Computed values

formula  space group  theory  remark  highest optical phonon frequency at Γ [cm⁻¹]
Sn6SiF16  C2/c  r²SCAN+rVV10  without LO-TO splitting  729